Simulation summary

According to r²SCAN, a neutral mercury vacancy defect (VHg) in tetragonal HgK₂Se₄Sn (I-42m, tetragonal) (32-atom supercell, referenced to the pure elements) has a formation energy of 2.65 eV.

At the r²SCAN level, a hafnium atom occupying a tungsten lattice site (HfW) (site 2 of 2) in trigonal N₇Nb₂Ti₃W₂ (P3m1, trigonal) (12.5% Hf-doped) shows a lattice constant a of 2.899 Å, a lattice constant c of 19.64 Å, a mean distance from the doped site to its 6 nearest neighbours of 2.203 Å and a change in volume per atom of 0.574 %.

At the DD-RSH-CAM level, a silicon atom occupying an aluminum lattice site (SiAl) (site 2 of 5) in monoclinic Al₅As₃Ga₃P₅ (Cm, monoclinic) (10% Si-doped) shows a calculated widest gap near the Fermi level of 1.616 eV and a calculated gap between filled and empty levels of 0.000 eV.

According to HSE, orthorhombic Co₃Fe₆Ni₃Pt₄ (Cmmm, orthorhombic) has a density of states within about 0.4 eV of the Fermi level of 0.254 states/eV per atom, a spin polarisation near the Fermi level of -35.68 % and a largest spin moment on one atom of 3.489 μB.

According to r²SCAN+SOC, a germanium atom occupying a silicon lattice site (GeSi) (site 1 of 4) in trigonal C₆Si₄TaTi (P3m1, trigonal) (1 out of 16) (remark: doubtful: it includes the strain energy of another functional's geometry) has a substitution energy of 1.26 eV.

According to GGA-PBEsol, the (010) surface of ZnSn4 (Ccce) (11.8 Å film) (remark: doubtful) has a density of states within about 0.2 eV of the Fermi level of 0.408 states/eV per atom.

At the r²SCAN level, a manganese atom occupying a vanadium lattice site (Mn_V) in paramontroseite vanadium(IV) oxide (12.5% Mn-doped) shows a density of states within about 0.4 eV of the Fermi level of 0.357 states/eV per atom, a spin polarisation near the Fermi level of 99.48 %, a net spin moment of the cell of 10 μB and a largest spin moment on one atom of 3.127 μB.

According to HSE, the (11-20) face of hexagonal GaZr₂ (P6₃/mmc, hexagonal) (9.6 Å slab) (remark: doubtful: it includes the strain energy of another functional's geometry) has a surface energy of 1.75 J/m².